Simulation summary

Al<sub>8</sub>Pt<sub>7</sub>Ru (Pm-3m, cubic) was studied in HSE06 (remark: doubtful: it includes the strain energy of another functional's geometry), where its formation energy equals -1.1 eV per atom.

PuNiGa (P31m) was studied in HSE06 (remark: not the ground state), where its density of states within about 0.4 eV of the Fermi level equals 0.484 states/eV per atom, its spin polarisation near the Fermi level equals 9.78 % and its largest spin moment on one atom equals 4.698 μB.

Within r2SCAN, Al<sub>2</sub>V<sub>5</sub> (C2/m, monoclinic) is found to have a lattice constant a of 9.227 Å, a lattice constant b of 3.170 Å, a lattice constant c of 6.689 Å, a density of 5.285 g/cm³, a mean distance to the nearest neighbour of 2.548 Å and a β of the conventional cell of 97.50 °.

Fr3KBr2Cl2 (Cmmm) was studied in HSE06, where its calculated band gap equals 5.1 eV.

Within HSE06, ZnCuIrSr (R3m, rhombohedral) (remark: doubtful: it includes the strain energy of another functional's geometry) is found to have a formation energy of -0.2 eV per atom.

the Cu<sub>3</sub>NiCo(1 1 0) surface (I4mm, tetragonal) (thickness t = 3.5 Å) was studied in PBEsol, where its net magnetic moment equals 0.5 μB per atom.

V<sub>In</sub><sup>0</sup> (site 1 of 5) in GaIn<sub>5</sub>As<sub>4</sub>Sb<sub>2</sub> (Pmm2, orthorhombic) (24-atom cell, chemical potentials of the pure elements) was studied in SevenNet-l3i5 (machine-learned potential), where its formation energy equals 2.3 eV.

the VZn<sub>2</sub>O<sub>4</sub>(1 0 0) surface (C2/m, monoclinic) (thickness t = 15.2 Å) was studied in HSE06 (remark: doubtful: it includes the strain energy of another functional's geometry), where its surface energy equals 0.5 J/m².

N<sub>i</sub><sup>0</sup> in W<sub>5</sub>Ta<sub>3</sub> (Im-3m, cubic) (calculated in a cell of 32 atoms) was studied in HSE06, where its density of states within about 0.4 eV of the Fermi level equals 0.372 states/eV per atom.

Within LDA, AlInAuCuTe<sub>4</sub> (I-4, tetragonal) (remark: doubtful: it includes the strain energy of another functional's geometry) is found to have an energy of mixing from Cu2InAlTe4 and Au2InAlTe4 in the I-42m structure of -4.240 meV/atom.

Within TM, Hf<sub>Ta</sub> (site 1 of 3) in Ta<sub>2</sub>S<sub>3</sub> (P6<sub>3</sub>22, hexagonal) (1-in-24 replacement) is found to have a density of states within about 0.4 eV of the Fermi level of 0.450 states/eV per atom.

Within r2SCAN+SOC, V<sub>Ag</sub><sup>0</sup> in Ag<sub>6</sub>La<sub>2</sub>Ca (P6/mmm, hexagonal) (27-atom cell, chemical potentials of the pure elements) is found to have a formation energy of 0.9 eV.

Within HSE12s, Zr<sub>i</sub><sup>0</sup> in MnZr<sub>3</sub>Sc<sub>3</sub>As<sub>2</sub> (P31m, trigonal) (calculated in a cell of 27 atoms) is found to have a density of states within about 0.4 eV of the Fermi level of 0.640 states/eV per atom.

Within PBEsol, the Cd<sub>4</sub>PbTe<sub>5</sub>(1 0 0) surface (Imm2, orthorhombic) (thickness t = 9.2 Å) is found to have an ionization potential of 5.0 eV.

La<sub>2</sub>PSe (C2/c, monoclinic) was studied in r2SCAN, where its density of states within about 0.4 eV of the Fermi level equals 0.397 states/eV per atom.

Within PBEsol+D3, the SnAg<sub>2</sub>(1 0 0) surface (I4/mmm, tetragonal) (thickness t = 9.1 Å) is found to have a density of states within about 0.2 eV of the Fermi level of 0.329 states/eV per atom.